{"formula": "TiV2MoO10", "sg": "P4mm", "xc": "DFT-PBE", "C13 [GPa]": 29.69, "C33 [GPa]": 22.39, "C44 [GPa]": 19.95, "Voigt-Reuss-Hill Poisson ratio ν_VRH": 0.244}
{"formula": "TiTaRuCo", "sg": "P4mm", "xc": "DFT-PBEsol", "C13 [GPa]": 179.3, "C33 [GPa]": 282.4, "C44 [GPa]": 76.25, "largest single-site spin moment (m_max) [μ_B]": 1.070, "Voigt-Reuss-Hill Poisson ratio ν_VRH": 0.347}
{"formula": "MgZnSe2", "sg": "P3m1", "xc": "DFT-PBE", "C13 [GPa]": 31.49, "C33 [GPa]": 91.26, "C44 [GPa]": 16.45}
{"formula": "NaScSTe", "sg": "R3m", "xc": "DFT (LDA)", "C13 [GPa]": 26.18, "C33 [GPa]": 69.70, "C44 [GPa]": 27.14, "Voigt-Reuss-Hill Poisson ratio ν_VRH": 0.236, "longitudinal sound speed in the polycrystalline material [km/s]": 4.618, "aggregate shear-wave velocity VS [km/s]": 2.715}